Simulation summary

## trigonal NH4In2I3 in #156, gap: HSE06, wavelength: 1064, thickness: 500
r²SCAN results
computed Kane energy parameter of the lowest vertical band-to-band transition: 0.05 eV

## orthorhombic AgTlTe in #62, gap: HSE06, wavelength: 589, thickness: 500
r2SCAN+rVV10 results
computed Kane energy parameter of the lowest vertical band-to-band transition: 0.30 eV

## rhombohedral GaGeTe in #166
r2SCAN+rVV10 results
computed Kane energy parameter of the lowest vertical band-to-band transition: 1.00 eV
computed offset of the absorption edge above E_g: 0.77 eV

## triclinic Nb2O2Br3Cl in #1
r2SCAN+D4 results
computed Kane energy parameter of the lowest vertical band-to-band transition: 0.00 eV

## hexagonal GeSb2Te4 in R-3m
r2SCAN+D4 results
computed Kane energy parameter of the lowest vertical band-to-band transition: 5.28 eV
computed offset of the absorption edge above E_g: 0.14 eV

## Ge2As2Te5 in P-3m1
r2SCAN+D4 results
computed Kane energy parameter of the lowest vertical band-to-band transition: 3.33 eV
computed offset of the absorption edge above E_g: 0.15 eV

## Na4SbH in Cmc21
r²SCAN results
computed Kane energy parameter of the lowest vertical band-to-band transition: 1.61 eV
computed offset of the absorption edge above E_g: 0.33 eV

## ilmenite-type VCuO3 in #148, gap: HSE06, wavelength: 589, thickness: 500
r²SCAN results
computed Kane energy parameter of the lowest vertical band-to-band transition: 0.07 eV

## chalcopyrite CaGeN2
r²SCAN results
computed Kane energy parameter of the lowest vertical band-to-band transition: 3.17 eV

## orthorhombic Ga2Se2S in #44
r2SCAN+rVV10 results
computed Kane energy parameter of the lowest vertical band-to-band transition: 2.01 eV
computed offset of the absorption edge above E_g: 0.40 eV

## PdSe6Br2 in P-1
r²SCAN results
computed Kane energy parameter of the lowest vertical band-to-band transition: 0.00 eV

## CdIn2S4 in Fd-3m
r²SCAN results
computed Kane energy parameter of the lowest vertical band-to-band transition: 0.00 eV
computed offset of the absorption edge above E_g: 0.34 eV

## tetragonal SiS4 in #141, gap: HSE06, wavelength: 589, thickness: 500
r2SCAN+rVV10 results
computed Kane energy parameter of the lowest vertical band-to-band transition: 0.00 eV

## rhombohedral Zn2Ba3As2O2 in #166
r²SCAN results
computed Kane energy parameter of the lowest vertical band-to-band transition: 0.00 eV
computed offset of the absorption edge above E_g: 0.98 eV

## Na2AgAs in Cmcm, gap: HSE06, wavelength: 589, thickness: 500
r2SCAN+rVV10 results
computed Kane energy parameter of the lowest vertical band-to-band transition: 0.91 eV

## orthorhombic RbTe in #55
r²SCAN results
computed Kane energy parameter of the lowest vertical band-to-band transition: 0.00 eV